1. C₂Cl₃N (P2₁/c), external pressure of 1.5 GPa: evGW0@PBEsol theoretical direct band gap 7.644 eV
2. RuO₂ (C2/m): HISS (remark: doubtful) theoretical direct band gap 1.296 eV
3. C₄H₁₂Br₆O₄Ta₂ (P1̄): TASK theoretical direct band gap 3.363 eV
4. Al₄GaP₄As (R3m), [0001]–[112̄0] shear strain: +2.4%: LDA theoretical direct band gap 1.733 eV